Computed values

Q: What does SevenNet-l3i5 (machine-learned potential) give for Cs4RuPtF12 in P-3m1?
A: The stiffness matrix element C44 is 4.68 GPa.

Q: What does PET-OMat-S (machine-learned potential) give for Cd5HgTe6 in P3m1?
A: The stiffness matrix element C44 is 11.01 GPa.

Task: estimate the PBE result for In2AlPSb2 in P3m1.
Answer: stiffness matrix element C44 22.31 GPa, νH 0.276, empirical-model Hv 3.681 GPa, longitudinal sound velocity vl (polycrystalline) 4.067 km/s, vt (polycrystal) 2.263 km/s and θD from the mean sound velocity 239.2 K

Task: estimate the PET-MAD-S 1.6 (machine-learned potential) result for wurtzite aluminum nitride.
Answer: stiffness matrix element C44 117.7 GPa
When it is measured, the C44 is 118 GPa.

Q: What does PBE give for ZrPtGe in F-43m?
A: The stiffness matrix element C44 is 74.17 GPa, the νH is 0.315, the longitudinal sound velocity vl (polycrystalline) is 4.780 km/s, the vt (polycrystal) is 2.486 km/s and the θD from the mean sound velocity is 305.1 K.

Q: What does SevenNet-l3i5 (machine-learned potential) give for Zr3C in P6322?
A: The stiffness matrix element C44 is 37.32 GPa.

Task: estimate the PBEsol result for Heusler LiAg2Sn in Fm-3m.
Answer: stiffness matrix element C44 46.91 GPa and νH 0.371

Task: estimate the SevenNet-0 (machine-learned potential) result for PtNi4Si10 in R-3m.
Answer: stiffness matrix element C44 15.75 GPa

Q: What does PET-OMat-S (machine-learned potential) give for TiMoC in P3m1?
A: The stiffness matrix element C44 is 65.60 GPa, the νH is 0.317, the longitudinal sound velocity vl (polycrystalline) is 6.933 km/s, the vt (polycrystal) is 3.590 km/s and the θD from the mean sound velocity is 513.0 K.

Q: What does SevenNet-l3i5 (machine-learned potential) give for HfTi3TaN5 in R3m?
A: The stiffness matrix element C44 is 131.3 GPa.

Task: estimate the PET-MAD-S 1.6 (machine-learned potential) result for YAl3In2N6 in P3m1.
Answer: stiffness matrix element C44 124.9 GPa

Q: What does PET-OMat-S (machine-learned potential) give for Fe5CoSe6 in P-3m1?
A: The stiffness matrix element C44 is 18.33 GPa, the νH is 0.406, the longitudinal sound velocity vl (polycrystalline) is 4.101 km/s, the vt (polycrystal) is 1.634 km/s and the θD from the mean sound velocity is 216.8 K.